DFT results

* ZnTcF₆ (space group R-3, No. 148): r2SCAN meta-GGA magnetic polarization J 0.34 T
* AlSbI₆ (space group C2/m, No. 12): r²SCAN+rVV10 electron effective mass m_n* (density of states) 1.2 m_0, conduction-band effective DOS at 300 K 3.1e+19 cm^-3, energy difference between the first and second conduction bands 0.44 eV, hole eff. mass 3.0 m_0, valence-band density-of-states effective mass 6.2 m_0, N_v at 300 K 3.9e+20 cm^-3